Computed values

4H-SiC in P63mc, Sc on Si's site next to interstitial C
functional: HSE06
remark: Sc_Si–C_i(+3) can rearrange into a lower defect; Sc_Si–C_i(+3) may not be converged
E_bind for (Sc_Si-Cᵢ)••• from Sc_Si× + Cᵢ•• + h⁺ (> 0 is attractive): 1.36 eV

monoclinic hafnium oxide in P2₁/c, pair made of a Sr atom occupying a Hf lattice site and a Lu atom occupying a Hf lattice site
functional: PBE0
remark: the host may rearrange around Lu_Hf–Sr_Hf(+2); the host may rearrange around Sr_Hf(+2)
E_bind for (Lu_Hf-Sr_Hf)•• from Lu_Hf× + Sr_Hf•• (> 0 is attractive): 0.26 eV

rutile GeO2 in P42/mnm, As on Ge's site next to N on O's site
functional: r2SCAN
E_bind for (As_Ge-N_O)• from As_Ge• + N_O× (> 0 is attractive): 0.20 eV
E_bind for (As_Ge-N_O)× from As_Ge• + N_O′ (> 0 is attractive): 0.89 eV

β-gallium oxide in C2/m, pair made of a S atom occupying an O lattice site and a Fe atom occupying a Ga lattice site
functional: r2SCAN
E_bind for (Fe_Ga-S_O)•• from Fe_Ga× + S_O•• (> 0 is attractive): 0.15 eV
E_bind for (Fe_Ga-S_O)× from Fe_Ga× + S_O× (> 0 is attractive): 0.04 eV
E_bind for (Fe_Ga-S_O)′ from Fe_Ga′ + S_O× (> 0 is attractive): 0.21 eV